Simulation summary

HSE06 on r2SCAN geometries predicts that an O atom (bonded to 2 In and 1 Ga; 2.77 Å from the defect) at an O vacancy holding two H (charge 0; as two H on metals; the missing O was bonded to 2 In and 2 Ga; nearest metals Ga at 2.2 Å, Ga at 2.2 Å, In at 2.3 Å, In at 2.8 Å and In at 3.4 Å) in amorphous In-Ga-O with In:Ga = 1:1 (remark: such values missed their lab check; a learned potential made the glass; the sign means little, as η is near 1) has a ¹⁷O QCC (C_Q) of 4.30 MHz.